Computed values

Task: estimate the DD-RSH-CAM result for a palladium interstitial defect in FeSi-type ruthenium monosilicide (remark: an unsure finite-size correction; a lower state may be missing; may be too deep; this method missed its lab check on levels).
Answer: ZPL position for electron capture by a center of charge 0 0.26 eV

Task: estimate the harmonic transition-state theory on r2SCAN+rVV10//rev-vdW-DF2 result for splitting of chemisorbed MoOCl3 into adsorbed MoCl3 and an oxygen adatom on Si-terminated Mo5Si3(110) (remark: the same calculation in rev-vdW-DF2 missed its lab check on barriers; a bond is so stretched that an adsorbate may be little more than its pieces; the barrier may be far too high, as the path may not begin at the reactant's lowest pose).
Answer: log10 k_f(200 °C) in s⁻¹ 5.8, log10 k_f(300 °C) in s⁻¹ 7.0 and log10 k_f(400 °C) in s⁻¹ 7.9

Task: estimate the rev-vdW-DF2 result for the band of the antisymmetric C-H stretch of CH2 bonded to two C (mixed with the C-H stretch of CH bonded to two C and Ir; 3 modes per cell) at the reacting site after the step O-H* + Ir(EtCp)(cod) → O-Ir(cod)* + EtCpH (cod = 1,5-cyclooctadiene) on OH-terminated α-cristobalite SiO2(101) with 4.9 single Si-OH groups per nm² (1.6 nm² cell) (remark: such values missed their lab check in r2SCAN+rVV10; the product may have lower forms).
Answer: intensity-weighted harmonic frequency ΣI_iω_i/ΣI_i 2989 1/cm

Q: What does rev-vdW-DF2 give for CH3OH* → CH3O* + H* on Cp-precovered Ir(211) (1.6 Cp/nm²) (1.82 nm² cell) (remark: this method missed its lab check on clean surfaces' barriers; any barrier to entering the layer is left out)?
A: The E_TS − E(gas-phase reactant) is -0.29 eV.

Q: What does LAK on r2SCAN geometries give for an O atom (bonded to 2 In and 1 Ga; 3.50 Å from the defect) at an O vacancy holding two H (charge 0; as two H on metals; the missing O was bonded to 4 In; nearest metals In at 2.2 Å, In at 2.2 Å, In at 2.3 Å, In at 2.4 Å and Ga at 3.7 Å) in amorphous In-Ga mixed oxide with a molar In-to-Ga ratio of 2:1 (remark: such values missed their lab check; a learned potential made the glass)?
A: The ¹⁷O QCC (C_Q) is 5.20 MHz.

Task: estimate the DFT-r2SCAN result for an extra O atom in amorphous W39Si23N38 (in one cell, at the most stable site, with nearby atoms Si 1.61, Si 1.62, N 2.50 Å away) (remark: a most stable site has a host atom moved to another place, and a lower one may have been missed; a learned potential made the glass).
Answer: q_Bader(O) -1.64 e, approximate partial molar volume of oxygen (per atom) 19.7 Å³ and largest single-atom displacement in the host matrix (species: N) 2.08 angstrom

Task: estimate the r2SCAN+rVV10//rev-vdW-DF2 result for conversion of the ring species cyclo[C(CHCH2)CHCHCHCH]* to cyclo[C(CHCH)CHCHCHCH]* with release of H* onto Al/Ru-terminated RuAl(110) (remark: not checked against measurements; the slab's lower magnetic state isn't used).
Answer: energy change of the surface reaction, each species adsorbed on its own -0.25 eV

Task: estimate the rev-vdW-DF2//r2SCAN+rVV10 result for the reaction O-H* + InMe3 → O-InMe2* + CH4 (first ligand exchange) on hydroxylated m-ZrO2(-111) (2.3 terminal OH, 2.3 bridging OH and 2.3 H2O per nm²) (1.33 nm² cell) (remark: r2SCAN+rVV10 missed its lab check on barriers).
Answer: ΔE_TS with reactants at infinite separation as reference -0.24 eV and reverse barrier height with respect to the products in their adsorbed state 1.89 eV

Task: estimate the DFT-r2SCAN result for iron diffusion by exchange with a vacancy in Ta (tantalum) in Im-3m (on Ta's site, paired with a vacancy of Ta).
Answer: net atomic charge of Fe from Bader analysis, lowest-energy state -0.85 e, local magnetic moment on Fe in the most stable configuration 1.59 μB, ground-state relaxation volume -15.2 Å³ and shortest Fe–Ta interatomic distance in the most stable configuration 2.76 angstrom

Q: What does DFT-r2SCAN give for cleavage through a sheet of Ti on Mo sites in the (100) plane of Mo in Im-3m (2.52 Ti per nm² or 1 per 4 primitive cells of the plane, neutral cell, cut between atomic planes 1.58 Å apart, with Ti on the relaxed surface after cleaving) (remark: r2SCAN probably overstates the clean faces' magnetism)?
A: The E_vac − E_F (of the face with Ti) is 3.77 eV.

Q: What does HSE06 + one-dimensional multiphonon theory give for a platinum interstitial defect in α-alumina in R-3c (net spin 1 μB at charge -1 and 0 μB at charge -2, in a metastable form at charge -1) (remark: one charge is never the lowest (negative U); one vibration describes it poorly; depends on where the coupling is taken; such values missed their lab check badly, and real capture can be far faster)?
A: The σ_n (direct multiphonon, 300 K, q = -1) is 7e-19 cm², the σ_n (direct multiphonon, 150 K, q = -1) is 9.1e-20 cm², the σ_n (direct multiphonon, 450 K, q = -1) is 2.7e-18 cm², the electron capture coefficient C_n at 300 K by direct multiphonon capture, initial charge state -1 is 1.3e-11 cm³/s and the thermal activation energy of σ_n near 300 K, electron capture at q = -1 is 0.08 eV.

Task: estimate the DFT-r2SCAN result for a regular Si-O bond near the interface of SiO2 on relaxed Si0.25Ge0.75(001) (2.1 Å into the amorphous SiO2 from interface 1, total charge 0, reaction: among the atoms of Si-O + H2, a step that breaks Si-O and H-H and forms Si-H and O-H) (remark: one path at one site in one model; a more direct path may be much lower; only H's modes are counted; not checked against measurements).
Answer: ΔZPE of the forward barrier for H 0.095 eV, zero-point vibrational energy (ZPVE) correction to the forward barrier height, deuterium case 0.067 eV, zero-point energy correction to the reverse barrier for hydrogen -0.093 eV, ΔE_ZPE,rev (D) -0.066 eV, ΔE_ZPE (reaction, H) 0.188 eV and ZPE correction to the reaction energy (D) 0.133 eV

Q: What does DFT-r2SCAN give for an In atom (bonded to 6 O; to 5 O without the defect; 3.88 Å from the defect) at interstitial H (charge -1; as H on metal; nearest metals In at 1.8 Å, In at 2.3 Å, Ga at 2.4 Å, Ga at 2.6 Å and Ga at 2.9 Å) in amorphous In-Ga oxide (In:Ga = 3:1) (remark: not checked against measurements; a learned potential made the glass; it may ionize in a larger cell; usually not the lowest form at this charge; without the cell's charged background, about 0.2 eV higher per unit of positive charge; with the core hole its sign may differ)?
A: The In 1s binding energy shift in the initial-state approximation, relative to the In mean in the pristine film is 0.06 eV and the initial-state ΔBE(In 1s) vs. the same atom without the defect is -0.26 eV.

Q: What does r2SCAN+rVV10 on r2SCAN geometries give for an extra tungsten atom in amorphous SiOₓ where x = 1.5 (Fermi level at mid-gap) (remark: not checked against measurements; the glass is a bond-switching model; no lower charge was tried)?
A: The charge state with the lowest formation energy is 0.00 e.

Task: estimate the DD-PBE0 on HSE06 geometries result for rhodium substituting for gallium in wurtzite gallium nitride in P63mc (charge -1, spin 3/2, about C3v symmetry, nucleus: Ga with 4 N at 1.93 to 1.95 Å, 6.38 Å from the atom with the most spin, mean of 6 alike).
Answer: Voronoi spin population of the atom 0.001 electrons

Task: estimate the rev-vdW-DF2 result for the N in-diffusion saddle point at the (110)-oriented Cu surface (1.8 N atoms/nm², between its most stable site up to 2.15 Å deep and that 2.15 to 4.3 Å deep) (remark: a whole plane shifted sideways, so it may depend on the slab's size).
Answer: h_N above the clean-surface top atomic plane -3.02 angstrom, shortest N–Cu distance 1.85 angstrom and q_Bader(N) -1.05 e

Q: What does rev-vdW-DF2 give for the band of the Si-H stretch of SiH bonded to two Cl and Si (one mode per cell) at the reacting site after the step SiHCl3(g) → SiHCl2* + Cl* (at two neighbouring top atoms (bare Si and bare Si)) on otherwise hydrogen-terminated Si(111) surface (1.2 nm² cell) (remark: the product may have lower forms)?
A: The ω_harm is 2149 1/cm.

Q: What does optB88-vdW on rev-vdW-DF2 geometries give for an ordered monolayer of the thiol C12H26S (R-SH → RS* + H*, R = dodecyl, H* on a surface anion) on clean RuO2(110) surface (2.55 molecules per nm², 1 per cell) (remark: not checked against measurements; r2SCAN+rVV10's magnetism here may be an artefact; noisy by about 0.05 eV)?
A: The work function of the unfunctionalized surface is 5.75 eV.

Task: estimate the DFT-PBEsol result for the band of the bend of OH bonded to two Hf (the highest in wavenumber of 7 such; one mode per cell) at the reacting site after the step O-HfCl3* + H2O → O-HfCl2(OH)* + HCl (earlier: HfCl4 binds at O-H and loses Cl as HCl) on amorphous HfO2 with 6.7 OH per nm² (1.2 nm² cell) (remark: such values missed their lab check in r2SCAN+rVV10; one small patch, and a learned potential made the glass; the product may have lower forms).
Answer: ω_harm 1281 1/cm

Task: estimate the rev-vdW-DF2 result for adsorbed Al(C2H5)3 on the aluminum-terminated (001) surface of θ-phase CuAl2 precovered by 6.2 iodine atoms per square nanometer (1.46 nm² cell) (remark: this method missed its lab check on clean surfaces; it binds differently on the clean surface).
Answer: E_ads − E_ads(clean surface), positive if weaker 0.58 eV

Task: estimate the HSE06 on r2SCAN geometries result for an O atom (bonded to 1 In, 1 Ga and 1 Zn; 3.70 Å from the defect) at interstitial H (charge -1; as a hydroxyl; nearest metals Zn at 2.3 Å, Zn at 2.4 Å, Zn at 2.5 Å, In at 2.9 Å and Zn at 2.9 Å) in In-Ga-Zn oxide (amorphous, 5:1:6 metal atomic ratio) (remark: such values missed their lab check; a learned potential made the glass; it may ionize in a larger cell; metals trap two of the electrons, and in HSE06 such forms are almost never as stable as charge +1; includes a lasting rearrangement of the glass).
Answer: ¹⁷O QCC (C_Q) 5.41 MHz

Q: What does HISS give for an As vacancy–F complex in the interface region of Al2O3 on the As-terminated (001) surface of GaAs (0.7 Å into the GaAs from interface 1, the upper As-terminated (001) face of GaAs against Al2O3) (remark: one site in one model; the defect moves or rebonds away from this site; includes a wider rearrangement of the stack; its depth differs with its charge; not checked against measurements)?
A: The binding energy E_b referenced to an isolated F atom, positive for a bound state, with the defect charge unchanged at +1 is 5.73 eV, the binding energy E_b referenced to an isolated F atom, positive for a bound state, with the defect charge unchanged at 0 is 6.73 eV and the energy gain upon attaching an isolated fluorine atom with the electron chemical potential at the VBM of GaAs is 6.54 eV.

Task: estimate the DFT-r2SCAN result for P on Si's site next to P on Si's site in Si2N2O in Cmc21 (charge -2, C1 symmetry, local vibrational mode: the highest of 2, mainly a stretch of N-P) (remark: its lab check passed, but had no case like this).
Answer: harmonic ¹⁴N → ¹⁵N isotope shift for an N atom 1.53 Å from the defect P atom -32.6 1/cm

Task: estimate the ωB97X-D3(BJ) result for gaseous BCl2PH2.
Answer: electric dipole magnitude 1.02 D